compound, system, theory, remark, result
amorphous-phase La2Si2O7, one He atom, r2SCAN+rVV10, not checked against measurements; a learned potential made the glass, "E_sol (most stable site, vs. free gas, < 0 if bound, median of 5 cells) 0.02 eV; zero-point-corrected solution energy at the lowest-energy site (gas-phase reference, negative when bound, median over 5 cells) 0.06 eV"
amorphous-phase GeS2, one Kr atom, r2SCAN on r2SCAN+rVV10 geometries, not checked against measurements; a learned potential made the glass, "E_sol (most stable site, vs. free gas, < 0 if bound, median of 5 cells) 0.05 eV"
amorphous HfAl2O5, one H2 molecule, rev-vdW-DF2 on r2SCAN+rVV10 geometries, "not checked against measurements; a learned potential made the glass; for the intact gas, which may also react with the glass", "E_sol (most stable site, vs. free gas, < 0 if bound, median of 5 cells) 0.33 eV"
"a-SiBCN (8 at.% H, Si28B24N54C8H10 supercell)", one Xe atom, r2SCAN on r2SCAN+rVV10 geometries, not checked against measurements; the glass is a bond-switching model; in some cells counted from a lower form of the glass, "E_sol (most stable site, vs. free gas, < 0 if bound, median of 5 cells) 0.22 eV"
amorphous Y2Si2O7, one Ne atom, rev-vdW-DF2 on r2SCAN+rVV10 geometries, not checked against measurements; a learned potential made the glass, "E_sol (most stable site, vs. free gas, < 0 if bound, median of 5 cells) 0.13 eV"
amorphous GeO2, one NH3 molecule, r2SCAN on r2SCAN+rVV10 geometries, not checked against measurements; a learned potential made the glass, "E_sol (most stable site, vs. free gas, < 0 if bound, median of 5 cells) -1.14 eV"
amorphous-phase TiSi2O6, one He atom, r2SCAN on r2SCAN+rVV10 geometries, not checked against measurements; a learned potential made the glass; in some cells counted from a lower form of the glass, "E_sol (most stable site, vs. free gas, < 0 if bound, median of 5 cells) 0.00 eV"
amorphous-phase As2Se3, one NH3 molecule, r2SCAN+rVV10, not checked against measurements; a learned potential made the glass; in some cells counted from a lower form of the glass, "E_sol (most stable site, vs. free gas, < 0 if bound, median of 5 cells) -0.60 eV; zero-point-corrected solution energy at the lowest-energy site (gas-phase reference, negative when bound, median over 5 cells) -0.51 eV"
amorphous-phase La2O3, one He atom, rev-vdW-DF2 on r2SCAN+rVV10 geometries, "not checked against measurements; a learned potential made the glass; in some cells counted from a lower form of the glass, or a structure isn't fully relaxed", "E_sol (most stable site, vs. free gas, < 0 if bound, median of 5 cells) 0.15 eV"
amorphous-phase Na2Si2O5, one He atom, r2SCAN+rVV10, not checked against measurements; a learned potential made the glass, "E_sol (most stable site, vs. free gas, < 0 if bound, median of 5 cells) -0.02 eV; zero-point-corrected solution energy at the lowest-energy site (gas-phase reference, negative when bound, median over 5 cells) 0.00 eV"
amorphous-phase GeSe2, one NH3 molecule, r2SCAN+rVV10, not checked against measurements; a learned potential made the glass; in some cells counted from a lower form of the glass, "E_sol (most stable site, vs. free gas, < 0 if bound, median of 5 cells) -0.67 eV; zero-point-corrected solution energy at the lowest-energy site (gas-phase reference, negative when bound, median over 5 cells) -0.60 eV"